| compound | symmetry | method | remark | result | measured |
|---|---|---|---|---|---|
| sulvanite-type Cu3S4Ta | P-43m | HSE | - | calculated minimum direct band gap 3.48 eV; density 4.78 g/cm^3; signed distance to the hull of all other phases (positive above) -88 meV/atom | - |
| PbGe3Se4 | Pmc21 | r2SCAN+rVV10 | - | calculated minimum direct band gap 1.15 eV | - |
| Ca3NCl3 | I4132 | HSE | - | calculated minimum direct band gap 3.78 eV | - |
| Mg4O5Zn | C2/m | HSE | - | calculated minimum direct band gap 5.80 eV | - |
| LiMn2O3 | P1 | r2SCAN+U | - | calculated minimum direct band gap 0.41 eV | - |
| CoPS | P213 | HSE | - | calculated minimum direct band gap 2.46 eV | - |
| MgSe4Sm2 | Fd-3m | HSE | 4f levels left out | calculated minimum direct band gap 1.92 eV | - |
| IrSbTe | P213 | HSE | - | calculated minimum direct band gap 1.61 eV | - |
| Ag2MgS4Si | Pc | HSE06+D3 | - | calculated minimum direct band gap 3.39 eV; density 3.93 g/cm^3; signed distance to the hull of all other phases (positive above) 16 meV/atom | - |
| CaGa4O7 | C2/c | HSE | - | calculated minimum direct band gap 4.48 eV; calculated band gap with SOC 4.48 eV | - |
| GeMgNa2O4 | Pc | HSE | - | calculated minimum direct band gap 5.24 eV; calculated band gap with SOC 5.14 eV; density 3.20 g/cm^3; signed distance to the hull of all other phases (positive above) -14 meV/atom | - |
| Fe2O5Te | P2_1/c | r2SCAN+U | - | calculated minimum direct band gap 2.57 eV; calculated band gap with SOC 2.44 eV | - |
| AgGaTe2 | I-42d | HSE | - | calculated minimum direct band gap 1.23 eV | band gap = 1.35 eV (chalcopyrite) |
| FeLi2MgO13Si5 | P-1 | HSE | - | calculated minimum direct band gap 3.97 eV | - |
| AgZnGaS3 | C2221 | r²SCAN | - | calculated minimum direct band gap 1.75 eV | - |
| CsLi7(P2O7)2 | P-1 | HSE | - | calculated minimum direct band gap 7.27 eV | - |
| CoGe3Lu8O20 | P1 | HSEsol | - | calculated minimum direct band gap 3.15 eV; density 7.86 g/cm^3; signed distance to the hull of all other phases (positive above) 59 meV/atom | - |
| BaCuScSe3 | Cmcm | HSE | - | calculated minimum direct band gap 1.74 eV; calculated band gap with SOC 1.35 eV | - |
| Ba2CuO2Cl | R-3m | HSE | - | calculated minimum direct band gap 3.89 eV | - |
| pyrochlore Bi2O7Pt2 | - | HSE | - | calculated minimum direct band gap 2.28 eV; calculated band gap with SOC 1.84 eV; density 10.95 g/cm^3; signed distance to the hull of all other phases (positive above) -15 meV/atom | - |
| Ga(SH)S | Pca21 | HSE | - | calculated minimum direct band gap 3.50 eV | - |
| LaBN2 | P-1 | HSE | - | calculated minimum direct band gap 3.41 eV | - |
| full-Heusler AuBiSr2 | - | HSE | - | calculated minimum direct band gap 0.65 eV; calculated band gap with SOC 0.39 eV | - |
| As2O11Ti4 | C2/c | HSE | - | calculated minimum direct band gap 3.50 eV | - |